DFT results

Compound & Symmetry & System & Theory & Remark & Result & experiment \\
\hline
ScLiCs2Cl6 & Fm-3m & - & r2SCAN+rVV10 & - & self-trapping energy EST of a hole 0.72 eV; STH level depth 2.42 eV & - \\
CaBe31Te32 & P-43m & - & r2SCAN & - & average volume per atom 23.3 Å^3/atom & - \\
MnThB2 & Pnma & - & r2SCAN & - & magnetic moment per atom 0.00 μB per atom & - \\
Zn15BaS16 & P63mc & - & r2SCANh & - & calculated bandgap energy 3.24 eV & - \\
BeF2 & R-3m & - & r2SCAN+rVV10 & - & theoretical density 1.34 g/cm^3; energy relative to competing phases 38 meV per atom; cohesive energy of the solid 5.37 eV/atom & BeF2 (amorphous): density = 1.986 g/cm³ (298 K); BeF2 (β-cristobalite, Fd-3m): cohesive energy = 359.4 kcal/mol \\
MgB2N2 & R-3m & (10-17)-oriented surface & r2SCAN+rVV10 & - & surface formation energy 0.87 J m-2 & - \\
SnFe6K6Si17O48 & P1 & - & r2SCAN+U & - & largest local moment 3.85 μB; μ0M 0.00 T; energetic preference for ferromagnetism over the lowest-lying alternative ordering -6 meV per magnetic atom & - \\
L21 AlMnIr2 & - & - & r2SCAN & - & theoretical density 14.11 g/cm^3; cohesive energy of the solid 6.02 eV/atom; total DOS at the Fermi energy 0.444 per eV per atom & - \\
ZnRu15MnGe15 & R3 & - & r2SCANh & - & calculated bandgap energy 0.00 eV & - \\
Zn3Ru & I4/mmm & - & r2SCAN & - & rigidity modulus 53 GPa; E 143 GPa & - \\
RbBa2O(PO4) & I4/mcm & (112) surface & r2SCAN & about 0.4 eV more on a face of like energy & semilocal ionisation potential IP = E_vac − EV 2.27 eV; depth of the conduction band minimum below the vacuum level in semilocal DFT -1.09 eV & - \\
Ir4Mn & I4/m & - & r2SCAN & - & formation energy -0.19 eV/atom & - \\
Al32NiSb32 & P-43m & - & r2SCAN & - & theoretical density 4.25 g/cm^3; energy relative to competing phases 39 meV per atom; cohesive energy of the solid 3.33 eV/atom & - \\
RbMo2O4 & P-1 & - & r2SCAN & - & average volume per atom 14.3 Å^3/atom & - \\
W11Cu21Se4S40 & P1 & neutral V_Cu defect, Cu-rich limit & r2SCAN & - & formation enthalpy 1.52 eV & - \\
Nb2C & Pbcn & - & r2SCAN & - & formation energy -0.57 eV/atom & Nb2C (phase not stated): formation enthalpy = -190 kJ/mol (298 K) \\
2H delafossite AlCuO2 & - & - & HSE06 & - & formation energy -2.19 eV/atom & - \\
Nb2KrF12 & C2/m & - & r2SCAN+rVV10 & - & magnetic moment per atom 0.00 μB per atom & - \\
CuLaTe2 & P21/c & - & an optimally tuned hybrid (PBE-based, with a spin-orbit correction) & - & calculated lowest direct band gap minus fundamental band gap from the optimally tuned hybrid 0.00 eV & - \\
Ba2PdH4 & Pnma & (410) surface & r2SCAN+rVV10 & - & surface formation energy 0.65 J m-2 & - \\
Si2As2H7 & P-1 & - & r2SCAN & - & magnetic moment per atom 0.00 μB per atom & - \\
HoZnPO & P4/nmm & - & r2SCAN & - & formation energy -2.08 eV/atom & - \\
LaRbO2 & R-3m & - & the study of doping limits (r2SCAN, against HSE06's band edges) & - & p-type doping limit above the VBM 0.83 eV; n-type doping limit (E_CBM − EF) 0.84 eV & - \\
Na7Be8MnSiO4(AsO4)7 & C2 & - & r2SCAN & - & theoretical density 3.39 g/cm^3; cohesive energy of the solid 4.95 eV/atom & - \\